alpha-Al2O3 (space group R-3c), C on O's site next to Ge on Al's site, charge +1, spin 1, about C1 symmetry, nucleus: O with 4 Al at 1.86 to 2.04 Å, 2.57 Å from the atom with the most spin; HSE06; principal ¹⁷O hyperfine value (smallest in size): -11.1 MHz; principal ¹⁷O hyperfine value (middle in size): -11.5 MHz; principal ¹⁷O hyperfine value (largest in size): -30.1 MHz; core-polarization part of the isotropic ¹⁷O hyperfine coupling: 4.88 MHz